PBEsol predicts that orthorhombic Ga1 Mn1 Ni1 Rh1 in Pmmm, no. 47 has a unit-cell edge length a of 3.296 angstrom, a unit-cell edge length b of 3.876 angstrom, a length of lattice vector c of 3.974 angstrom, a ρ of 9.361 g/cm3 and an average distance from each atom to its closest neighbor of 2.544 angstrom. PET-OMat-S (machine-learned potential) predicts that monoclinic Ba1 In8 Pd2 Rh4 Sr1 in P2/m, no. 10 has an isotropic shear modulus μ (Hill approximation) of 26.66 GPa, a modulus of elasticity (Hill average) of 69.67 GPa, a Poisson's ratio (Hill) of 0.307, a longitudinal wave speed cL in a polycrystal of 3.452 km s⁻¹, an isotropic aggregate VS of 1.823 km s⁻¹ and a ΘD (elastic) of 213.7 K. HSE06 gives MgCdSe2 in I-42d a mean atomic volume of 28 Å3/atom. r2SCAN gives orthorhombic Ag1 Al3 In1 Ru2 in Amm2, no. 38 a ρ of 7.758 g/cm3, an average distance from each atom to its closest neighbor of 2.625 angstrom, a unit-cell edge length a of 4.635 angstrom, a unit-cell edge length b of 4.631 angstrom, a length of lattice vector c of 20.18 angstrom and a mean distance between the ruthenium site and the 12 closest atoms of 2.831 angstrom.